{"compound": "NbTa5N6", "space_group": "Cm", "method": "PW91", "calculated band gap [eV]": 0.0}
{"compound": "hexagonal ZnSe", "system": "+2% biaxial strain in the (0001) plane, other dimensions held", "method": "PBE", "calculated band gap [eV]": 1.0, "lab value": "unstrained ZnSe (wurtzite, P63mc): band gap 2.8 eV"}
{"compound": "ordered Hf0.5Zr0.5O2", "space_group": "P-4m2", "method": "GLLB-SC", "calculated band gap [eV]": 7.4}
{"compound": "Ta2LiKO6", "space_group": "R3", "system": "-0.75% biaxial strain in the (0001) plane", "method": "HSE06", "calculated band gap [eV]": 4.4}
{"compound": "GaIn5Se6", "system": "nanosheet", "method": "HSE06@PBE", "calculated band gap [eV]": 2.4}
{"compound": "MoWCa2O8", "space_group": "C2", "method": "PBEsol", "calculated band gap [eV]": 3.2}
{"compound": "ordered Sn0.2Si0.8C", "space_group": "I-4m2", "system": "at 5 GPa", "method": "HSEsol", "calculated band gap [eV]": 1.9}
{"compound": "Li3PS2Se2", "space_group": "Fmm2", "method": "r2SCAN", "calculated band gap [eV]": 2.2}
{"compound": "NiZr6Te2", "space_group": "P-62m", "system": "+1.2% biaxial strain in the (0001) plane", "method": "PBEsol", "calculated band gap [eV]": 0.0}
{"compound": "NiAs-type PtBi", "method": "PBEsol", "calculated band gap [eV]": 0.0, "lab value": "band gap 0 eV (B8_1, a metal, no gap)"}
{"compound": "spinel Ti2LiO4", "system": "+1.5% biaxial strain in the (001) plane, other dimensions held", "method": "GFN1-xTB (tight binding)", "calculated band gap [eV]": 0.0}
{"compound": "Ag2PbGeS4", "space_group": "C2/m", "method": "PBE", "calculated band gap [eV]": 0.0, "lab value": "Ag2PbGeS4 (orthorhombic, Ama2): band gap 1.68 eV"}
{"compound": "rutile GeO2", "system": "+2.4% biaxial strain in the (001) plane", "method": "HSE06@PBE", "calculated band gap [eV]": 3.2, "lab value": "unstrained GeO2 (rutile, P42/mnm): optical gap 5.35 eV (direct-allowed transition)"}
{"compound": "Nb2TiHfN4", "space_group": "P2/m", "system": "+2% uniaxial strain along [010], other dimensions held", "method": "PBEsol", "calculated band gap [eV]": 0.0}
{"compound": "CoFe4", "space_group": "R-3m", "system": "-1.2% biaxial strain in the (0001) plane", "method": "PBEsol", "remark": "doubtful", "calculated band gap [eV]": 0.0}
{"compound": "ordered Ge0.125Si0.875", "space_group": "Amm2", "system": "at 6 GPa", "method": "HSE06@PBE", "calculated band gap [eV]": 0.9}